Computed values

compound  symmetry  theory  result
TlDyP2Se6  P21, #4  DFT-r2SCAN  rms displacement along one axis (Tl, 0 K) 4.7 pm; rms displacement along one axis (Tl, 300 K) 16.9 pm
pretulite (ScPO4)  -  DFT-r2SCAN  rms displacement along one axis (O, 0 K) 5.4 pm; rms displacement along one axis (O, 300 K) 7.5 pm; rms displacement along one axis (P, 0 K) 3.7 pm; rms displacement along one axis (P, 300 K) 5.5 pm; rms displacement along one axis (Sc, 0 K) 3.9 pm; rms displacement along one axis (Sc, 300 K) 6.0 pm
ordered MoTe0.5S1.5  P3m1, #156  DFT-r2SCAN  rms displacement along one axis (S, 0 K) 4.5 pm; rms displacement along one axis (S, 300 K) 7.7 pm; rms displacement along one axis (Mo, 0 K) 3.2 pm; rms displacement along one axis (Mo, 300 K) 6.7 pm; rms displacement along one axis (Te, 0 K) 3.3 pm; rms displacement along one axis (Te, 300 K) 7.4 pm
arsenopyrite-type RhP2  -  DFT-r2SCAN  rms displacement along one axis (P, 0 K) 4.2 pm; rms displacement along one axis (P, 300 K) 5.9 pm; rms displacement along one axis (Rh, 0 K) 2.9 pm; rms displacement along one axis (Rh, 300 K) 5.0 pm
tetragonal BaWO4  -  DFT-r2SCAN  rms displacement along one axis (O, 0 K) 6.5 pm; rms displacement along one axis (O, 300 K) 12.0 pm; rms displacement along one axis (Ba, 0 K) 3.7 pm; rms displacement along one axis (Ba, 300 K) 9.4 pm; rms displacement along one axis (W, 0 K) 3.3 pm; rms displacement along one axis (W, 300 K) 8.9 pm
Pb3ZrTi2O9  Cm  DFT-r2SCAN  rms displacement along one axis (Pb, 0 K) 3.8 pm; rms displacement along one axis (Pb, 300 K) 11.2 pm
ordered Sc0.125Ga0.875N  Cm, #8  DFT-r2SCAN  rms displacement along one axis (N, 0 K) 4.9 pm; rms displacement along one axis (N, 300 K) 6.4 pm; rms displacement along one axis (Sc, 0 K) 4.0 pm; rms displacement along one axis (Sc, 300 K) 6.3 pm; rms displacement along one axis (Ga, 0 K) 3.5 pm; rms displacement along one axis (Ga, 300 K) 5.9 pm
GaAlN2  Pmc21  DFT-r2SCAN  rms displacement along one axis (N, 0 K) 4.8 pm; rms displacement along one axis (N, 300 K) 5.9 pm; rms displacement along one axis (Al, 0 K) 4.2 pm; rms displacement along one axis (Al, 300 K) 5.6 pm; rms displacement along one axis (Ga, 0 K) 3.5 pm; rms displacement along one axis (Ga, 300 K) 5.6 pm
Cu2CdGeTeS3  Cm  DFT-r2SCAN  rms displacement along one axis (S, 0 K) 5.1 pm; rms displacement along one axis (S, 300 K) 10.2 pm; rms displacement along one axis (Cu, 0 K) 5.5 pm; rms displacement along one axis (Cu, 300 K) 13.6 pm; rms displacement along one axis (Ge, 0 K) 4.1 pm; rms displacement along one axis (Ge, 300 K) 9.2 pm
AgCuCdSiS4  I-4, #82  DFT-r2SCAN  rms displacement along one axis (Si, 0 K) 4.8 pm; rms displacement along one axis (Si, 300 K) 9.0 pm; rms displacement along one axis (S, 0 K) 5.2 pm; rms displacement along one axis (S, 300 K) 10.7 pm; rms displacement along one axis (Cu, 0 K) 5.6 pm; rms displacement along one axis (Cu, 300 K) 13.9 pm
Zn8Se7S  F-43m  DFT-r2SCAN  rms displacement along one axis (S, 0 K) 5.0 pm; rms displacement along one axis (S, 300 K) 9.2 pm; rms displacement along one axis (Zn, 0 K) 4.8 pm; rms displacement along one axis (Zn, 300 K) 11.0 pm; rms displacement along one axis (Se, 0 K) 4.2 pm; rms displacement along one axis (Se, 300 K) 9.4 pm
Mg(HSeO3)2  P21/c, #14  DFT-r2SCAN  rms displacement along one axis (Se, 0 K) 4.2 pm; rms displacement along one axis (Se, 300 K) 9.6 pm